compound, space group, case, method, remark, result
PtNi3Al4, R3, "Ga substituting for Al (next to 6 Al, 6 Ni and 1 Pt), 12.5% Ga", PBEsol, doubtful, DOS near E_F (about ±0.4 eV) 0.263 states/eV per atom
Hf2ZrCN2, I4mm, -, LDA, -, DOS near E_F (about ±0.4 eV) 0.250 states/eV per atom
trigonal WTaC, "P3m1, #156", "neutral antisite Ta on the W sublattice, 27-atom cell", PBEsol, -, DOS near E_F (about ±0.4 eV) 0.342 states/eV per atom
orthorhombic NiCo2TiSi5, "Imm2, #44", -, r2SCAN+rVV10, -, DOS near E_F (about ±0.4 eV) 0.360 states/eV per atom
orthorhombic HfSiGe, "F222, #22", -, PBEsol, -, DOS near E_F (about ±0.4 eV) 0.314 states/eV per atom
tetragonal AlRu2Ti, "P4/mmm, #123", "Ag substituting for Ru, 12.5% Ag", PBEsol, doubtful, DOS near E_F (about ±0.4 eV) 0.287 states/eV per atom
hexagonal AgLi2P, "P63/mmc, #194", "Cd substituting for Li, 25% Cd", r2SCAN, -, DOS near E_F (about ±0.4 eV) 0.186 states/eV per atom
PdNb2S6, -, two-dimensional (2D) nanosheet, PBE, -, DOS near E_F (about ±0.4 eV) 0.169 states/eV per atom
W3MoSi8, Cmmm, "neutral Si vacancy (next to 3 Mo, 5 Si and 2 W), 36-atom cell", r2SCAN, -, DOS near E_F (about ±0.4 eV) 0.285 states/eV per atom
(10-10)-oriented hexagonal close-packed aluminum surface, -, 14.8 Å film, PBE, -, DOS near E_F (about ±0.4 eV) 0.448 states/eV per atom
C15 HfFe2, Fd-3m, "neutral Fe vacancy, 24-atom cell", PBEsol, -, DOS near E_F (about ±0.4 eV) 0.933 states/eV per atom; spin polarization near the Fermi level -10.68 %; net μ_spin per cell 21.86 Bohr magnetons; maximum local spin moment 1.822 Bohr magnetons
SrIrP, P213, "neutral Ir vacancy, 24-atom cell", PBEsol, -, DOS near E_F (about ±0.4 eV) 0.313 states/eV per atom